Formula	Symmetry	System	Theory	Remark	Result
FePd$_{23}$Sb$_{12}$Te$_{12}$	R3, #146	-	DFT-r2SCAN	-	calculated bandgap energy 0.0 eV
ZrRhZn	Cmcm, #63	-	DFT-r2SCAN	-	G-modulus 62 GPa; E 165 GPa
betaII-Li$_{2}$MnSiO$_{4}$	-	-	DFT-r2SCAN	-	maximum local magnetic moment 4.02 μB; net magnetization 0.00 T; min(E$_{non}$-FM) − E$_{FM}$ -9 meV per magnetic atom
Sc2In4O9	P-3c1	-	HSE06's gap, shifted by Allen-Heine-Cardona theory (r²SCAN) and a learned potential's expansion (of a structure that only it relaxed)	-	band gap at room temperature using r2SCAN phonons 3.52 eV
TaRhGa	P$\bar{6}$2m, #189	-	DFT-r2SCAN	-	calculated bandgap energy 0.0 eV
Mg$_{4}$ZrN$_{4}$	P$\bar{1}$, #2	Ag$_{i}$ defect	DFT-r2SCAN	-	Ag binding energy (one added atom) -3.67 eV
LiU$_{3}$O$_{8}$	Amm2, #38	-	DFT-HSE06	-	calculated min. direct gap 3.48 eV
Li$_{2}$BaSb$_{2}$	I4/mmm, #139	(112) face	r²SCAN+rVV10	-	valence band maximum below the vacuum level 3.9 eV
CrB-type YGe	Cmcm, #63	(111) face, slab: large	RPBE	-	oxygen adsorption energy calculated with the RPBE functional -1.154 eV
beta-Ga$_{2}$Se$_{3}$	Cc, #9	-	an optimally tuned hybrid (PBE-based, with a spin-orbit correction)	-	min. direct gap minus E$_{g}$ (optimally tuned hybrid DFT) 0.00 eV
AgSc8In7F48	R-3	-	DFT-r2SCAN	the magnetic order is undecided	magnetization M 0.0 μB per atom
TaNb$_{6}$Ga	Pm$\bar{3}$, #200	(221) face	DFT-r2SCAN	-	E$_{vac}$ − E$_{F}$ 3.8 eV